Simulation summary

Task: estimate the PW91 result for LaYLuScO₆ [No. 146] (remark: doubtful: it includes the strain energy of another functional's geometry).
Answer: ΔE_mix vs. R3 Y₂LuScO₆ and R3 La₂LuScO₆ -10.07 meV atom⁻¹